Computed values

HSE run on Pb₂ZrTiO₆ (R3m), interstitial Mo atom (remark: this charge state isn't settled) finished: nearest-neighbor Mo-O distance (charge state +6) = 1.83 Å, nearest-neighbor Mo-O distance (charge state +4) = 1.95 Å, nearest-neighbor Mo-O distance (charge state +3) = 2.04 Å, nearest-neighbor Mo-O distance (charge state +2) = 2.07 Å, nearest-neighbor Mo-O distance (charge state +1) = 2.11 Å, nearest-neighbor Mo-O distance (charge state 0) = 2.15 Å
r²SCAN run on cubic SrTiO₃, Sr-site Mo finished: nearest-neighbor Mo-O distance (charge state +4) = 1.69 Å, off-center displacement of Mo (charge state +4) = 0.72 Å, nearest-neighbor Mo-O distance (charge state +3) = 1.71 Å, off-center displacement of Mo (charge state +3) = 0.66 Å, nearest-neighbor Mo-O distance (charge state +2) = 1.98 Å, off-center displacement of Mo (charge state +2) = 0.91 Å
HSE run on t-HfO₂, interstitial Mo atom (remark: this charge state isn't settled) finished: nearest-neighbor Mo-O distance (charge state +6) = 1.83 Å, nearest-neighbor Mo-O distance (charge state +5) = 1.98 Å, nearest-neighbor Mo-O distance (charge state +3) = 2.09 Å, nearest-neighbor Mo-O distance (charge state +2) = 2.12 Å, nearest-neighbor Mo-O distance (charge state +1) = 2.12 Å, nearest-neighbor Mo-O distance (charge state 0) = 2.09 Å